First-principles data

a search for other structures (r2SCAN, from learned potentials' guesses) gives Cs2Zn3Sn2 [R-3m] an energy difference E(lowest other structure found) − E(crystal) of -74 meV per atom.